Calculated properties

Formula  Symmetry  System  Theory  Remark  Result
Au2Cu3  #139  -  DFT (PBEsol)  doubtful: the cell is unstable against strain in DFT  second-order elastic constant C11 160.8 GPa; second-order elastic constant C12 177.2 GPa; second-order elastic constant C13 164.5 GPa; second-order elastic constant C33 195.7 GPa; second-order elastic constant C44 87.52 GPa
ordered LiBa0.5Sr0.5As  #164  -  PBEsol on HSE06 bands + SOC  -  isotropic average of the electron mobility at T = 300 K 33.97 cm²/Vs; μe,ab (300 K) 44.47 cm²/Vs; electron mobility along the c axis at 300 K 12.97 cm²/Vs; direction-averaged hole drift mobility at 300 K 79.68 cm²/Vs; hole mobility within the (001) plane at 300 K 72.05 cm²/Vs; hole mobility parallel to c at T = 300 K 94.92 cm²/Vs
Ta2Mo  P-3m1  -  DFT (PBEsol)  -  average volume per atom 17 Å^3/atom
HfPbS3Te  P3m1  on the lattice of HfSnS3Te  optB86b-vdW  -  density of states N(E) averaged over approximately EF ± 0.2 eV 0.490 states/eV per atom